Simulation summary

| Crystal | Space group | System | Functional | Remark | Result | lab value |
|---|---|---|---|---|---|---|
| zinc-blende AlAs | F-43m | +1.5% uniaxial strain along [111], other dimensions held | DFT-PBE | - | hole eff. mass (directional harmonic avg.) 0.218 m_0; strain energy 2.176 meV per atom; uniaxial stress (tension positive) 1.974 GPa | - |
| orthorhombic Mo2STe3 | Imm2, No. 44 | biaxially strained by -1% in the (010) plane | rev-vdW-DF2 | - | hole eff. mass (directional harmonic avg.) 0.829 m_0; strain energy 2.735 meV per atom; average of the two in-plane principal stresses (tension taken as positive) -1.775 GPa | - |
| hexagonal AlB2N3 | P6_3/mmc, No. 194 | at p = 6 GPa | PBE+D3(BJ) | doubtful | hole eff. mass (directional harmonic avg.) 2.749 m_0 | - |
| tetragonal MgLa2TiO6 | P4/mmm, No. 123 | - | DFT-PBEsol | - | hole eff. mass (directional harmonic avg.) 0.958 m_0 | - |
| monoclinic AsB3O6 | C2, No. 5 | +3% [001] uniaxial strain, lateral dimensions fixed | GLLB-SC | - | hole eff. mass (directional harmonic avg.) 3.880 m_0 | - |
| monoclinic Sc2AlGaO6 | Cm, No. 8 | biaxially strained by +2.4% in the (010) plane | optB88-vdW | doubtful | hole eff. mass (directional harmonic avg.) 4.292 m_0 | - |
| ZrS2 | P-3m1 | -0.5% biaxial strain in the (0001) plane | PBE+D3(BJ) | - | hole eff. mass (directional harmonic avg.) 0.609 m_0; strain energy 0.598 meV per atom; average of the two in-plane principal stresses (tension taken as positive) -0.819 GPa | - |
| CaZnSSe | P3m1 | - | DFT-PBEsol | - | hole eff. mass (directional harmonic avg.) 0.477 m_0 | - |
| monoclinic Zn2InAl3O8 | Cm, No. 8 | - | PBE+D3(BJ) | doubtful | hole eff. mass (directional harmonic avg.) 2.079 m_0 | - |
| tetragonal Sr2SnTiO6 | P4/mmm, No. 123 | at p = 12 GPa | DFT (LDA) | - | hole eff. mass (directional harmonic avg.) 1.032 m_0 | - |
| monoclinic BaMgTe4 | P2_1/c, No. 14 | - | DFT (LDA) | - | hole eff. mass (directional harmonic avg.) 0.423 m_0 | - |
| hexagonal TiSiC2 | P6_3mc, No. 186 | - | DFT-PBE | doubtful | hole eff. mass (directional harmonic avg.) 0.707 m_0 | - |
| HgZnSiS4 | I-4 | - | MS2 | - | hole eff. mass (directional harmonic avg.) 0.823 m_0 | - |
| tetragonal Pb2HfTiO6 | P4/mmm, No. 123 | - | DFT-PBE | doubtful | hole eff. mass (directional harmonic avg.) 0.453 m_0 | - |
| orthorhombic CsSnI2Br | Imma, No. 74 | atomic ordering with C2/m symmetry | DFT-PBE | - | hole eff. mass (directional harmonic avg.) 0.063 m_0; VRH shear modulus G 8.18 GPa; Young's modulus (Voigt–Reuss–Hill average) 21.02 GPa; Γ-point frequency of the computational cell's topmost phonon branch 124.1 cm^-1; Poisson's ratio νH in the Hill approximation 0.285; longitudinal sound speed in the polycrystalline material 2.577 km s⁻¹ | - |
| tetragonal Pb2ZrTiO6 | P4mm, No. 99 | - | DFT (r2SCAN) | - | hole eff. mass (directional harmonic avg.) 0.537 m_0 | - |
| monoclinic Cd2Sb2O7 | C2/m, No. 12 | - | DFT-PBE | - | hole eff. mass (directional harmonic avg.) 2.143 m_0; VRH shear modulus G 22.63 GPa; Young's modulus (Voigt–Reuss–Hill average) 61.80 GPa; Poisson's ratio νH in the Hill approximation 0.365; longitudinal sound speed in the polycrystalline material 4.456 km s⁻¹ | - |
| tetragonal AlNbO4 | P-4m2, No. 115 | - | rSCAN | doubtful | hole eff. mass (directional harmonic avg.) 1.085 m_0 | - |
| PbSi2N4 | I-42d | - | DFT (r2SCAN) | doubtful | hole eff. mass (directional harmonic avg.) 3.248 m_0 | - |
| Bi2BrICl4 | - | sheet | DFT-PBE | - | hole eff. mass (directional harmonic avg.) 2.828 m_0 | - |
| hexagonal LaH2Cl | P6/mmm, No. 191 | - | DFT-PBEsol | doubtful | hole eff. mass (directional harmonic avg.) 0.285 m_0 | - |
| tetragonal LaBiGa2O6 | P4/mmm, No. 123 | - | DFT-PBE | doubtful | hole eff. mass (directional harmonic avg.) 1.354 m_0 | - |
| monoclinic TaVMoO8 | Cm, No. 8 | uniaxial strain ∥ [001]: +2% | DFT (r2SCAN) | - | hole eff. mass (directional harmonic avg.) 2.453 m_0; strain energy 1.805 meV per atom; uniaxial stress (tension positive) 2.031 GPa | - |
| monoclinic Y2Bi2Se3Te3 | Cm, No. 8 | -4.5% biaxial strain in (100), no Poisson relaxation | PBE+D3(BJ) | - | hole eff. mass (directional harmonic avg.) 0.214 m_0; strain energy 40.49 meV per atom; average of the two in-plane principal stresses (tension taken as positive) -5.193 GPa | - |
| La3YO6 | P3m1 | -3% uniaxial strain along [1-100] | DFT-PBE | doubtful | hole eff. mass (directional harmonic avg.) 1.990 m_0 | - |
| monoclinic InGa2AlP4 | Pm, No. 6 | in the unit cell of InGa2AlAs4 | DFT-PBE | - | hole eff. mass (directional harmonic avg.) 0.116 m_0 | - |
| 8H-ZnS | - | +1.6% biaxial strain in (0001), no Poisson relaxation | DFT-PBE | - | hole eff. mass (directional harmonic avg.) 0.367 m_0; strain energy 4.561 meV per atom; average of the two in-plane principal stresses (tension taken as positive) 2.467 GPa | unstrained ZnS (phase not stated): hole mass 0.58 m_e |
| rhombohedral Li2BiNbO6 | R3, No. 146 | - | GLLB-SC | - | hole eff. mass (directional harmonic avg.) 3.035 m_0 | - |
| BaCaTi2O6 | Pm | at 12 GPa | PW91 | - | hole eff. mass (directional harmonic avg.) 1.146 m_0 | - |
| HfTi3O8 | C222 | +0.75% uniaxial strain along [100] | DFT-PBEsol | doubtful | hole eff. mass (directional harmonic avg.) 2.375 m_0 | - |
| rhombohedral LiScF4 | R-3m, No. 166 | +1.5% shear, axes [0001] and [1-100] | DFT-PBEsol | doubtful | hole eff. mass (directional harmonic avg.) 2.330 m_0 | - |
| monoclinic Sn2GeSiO8 | C2, No. 5 | biaxially strained by -0.5% in the (001) plane | DFT-PBEsol | doubtful | hole eff. mass (directional harmonic avg.) 6.223 m_0 | - |